First-principles data

PBEsol+D3 gives substitutional I on the Se site in copper selenophosphate (P-43m, #215) (1 of 16 replaced) a density of states within about 0.4 eV of the Fermi energy of 0.414 states/eV per atom.
DFT (r2SCAN) predicts that the (101) surface of Pt3Co4 (I4/mmm, #139) (7.9 Å thick film) has a density of states within about 0.2 eV of the Fermi energy of 0.937 states/eV per atom, a degree of spin polarisation around E_F of -55.13 % and a largest atomic spin magnetic moment of 2.183 Bohr magnetons.
HISS gives a thin (110)-oriented layer of ZnCaBa (≈11 Å thick, Ba → La substitution at the outermost Ba sites) a density of states within about 0.2 eV of the Fermi energy of 0.826 states/eV per atom.
PET-MAD-S 1.6 (machine-learned potential) gives PbGe3Si14C2 (Pm, #6) a modulus of rigidity (Hill average) of 50.65 GPa, an aggregate Young's modulus Y (VRH) of 126.8 GPa, a highest phonon frequency at q = 0 for the cell used in the calculation of 754.5 cm⁻¹, an energy of mixing ΔE_mix (reference states: Ge2Si7C and Pb2Si7C, both in space group R3m) of 43.80 meV per atom, a Poisson's ratio ν_H in the Hill approximation of 0.252 and a polycrystalline longitudinal sound velocity of 6.525 km s⁻¹.
DFT (r2SCAN) gives the (11-20) surface of Zr3NbAl2C2 (P3m1) (4.8 Å film) a work function φ of 3.51 eV.
r2SCAN+D3(BJ) gives a neutral Li interstitial in AlCl3 (R-3) (32-atom cell) a displacement d_max of the most displaced host atom of 0.056 Å.
DFT-PBEsol predicts that the (110) surface of AlFe2Si (P4/mmm, #123) (15.7 Å thick film) has a density of states within about 0.2 eV of the Fermi energy of 0.838 states/eV per atom, a degree of spin polarisation around E_F of -38.14 % and a largest atomic spin magnetic moment of 1.425 Bohr magnetons.
r2SCAN+SOC gives a neutral Pd-on-Ga antisite defect in GaPdY2 (Fm-3m, #225) (relative to the pure elements, supercell of 32 atoms) a formation enthalpy of -0.62 eV.
rSCAN predicts that the (100) surface of dittmarite-type KH2MnPO5 (11.3 Å thick film) (remark: not the ground state; doubtful: it includes the strain energy of another functional's geometry) has a surface energy γ of 0.52 J m⁻².
hybrid DFT (HSE06) gives substitutional As on the Ge site in MgCaGe (Pnma, #62) (1 of 8 replaced) a calculated largest gap near E_F of 0.299 eV and a calculated HOMO-LUMO gap of 0.000 eV.
hybrid DFT (HSE06) predicts that the (11-20) surface of Hf4C2AsTe (P-6m2) (6.9 Å film) has a density of states within about 0.2 eV of the Fermi energy of 0.347 states/eV per atom.
DFT (r2SCAN) predicts that W5Nb4 (I4/mmm, #139) has a density of states within about 0.4 eV of the Fermi energy of 0.621 states/eV per atom.
vdW-DF2 gives the (11-20) surface of Y2TeS (P6_3/mmc, #194) (10.0 Å thick film) (remark: doubtful: it includes the strain energy of another functional's geometry) a surface energy γ of 0.87 J m⁻².
DFT (r2SCAN) predicts that the (001) surface of Pt2Ni5 (C2/m) (11.3 Å film) has a work function φ of 4.32 eV.
hybrid DFT (HSE06) gives Ni substituting for Pt (next to 8 Pt and 4 V) in V2Pt3 (I4/mmm) (1 in 15) a ΔE_sub of 0.82 eV.
r2SCAN+SOC predicts that the (001) surface of clinopyroxene ZnCaGe2O6 (C2/c, #15) (10.5 Å thick film) has a calculated direct gap E_g,dir of 3.321 eV.